compound & symmetry & theory & shear modulus [GPa] & Young's modulus [GPa] \\
\hline
grossite CaAl$_{4}$O$_{7}$ & - & r²SCAN & 49 & 129 \\
CsSbSe$_{2}$ & P2$_{1}$/c & r²SCAN & 8 & 20 \\
Li$_{5}$Hf$_{3}$Se$_{8}$ & R$\bar{3}$m & r2SCAN+rVV10 & 34.5 & 85 \\
Nb$_{3}$Mn$_{3}$C & I4$_{1}$md & r²SCAN & 117 & 279 \\
thortveitite-type Sc$_{2}$Ge$_{2}$O$_{7}$ & - & r²SCAN & 61 & 161 \\
MgAs$_{2}$ & Pna2$_{1}$ & r²SCAN & 20 & 52 \\
VW3 & Fm-3m & r²SCAN & 125 & 329 \\
Er$_{3}$ZrN$_{4}$ & Cmmm & r²SCAN & 156 & 373 \\
YCr2B6 & Immm & r²SCAN & 185.5 & 427 \\
LiNiSnO$_{4}$ & Imma & r2SCAN+U & 65 & 163 \\
Ti4N & C2/m & r²SCAN & 91 & 227 \\
CuMg$_{2}$InS$_{4}$ & I$\bar{4}$2m & r²SCAN & 23 & 62 \\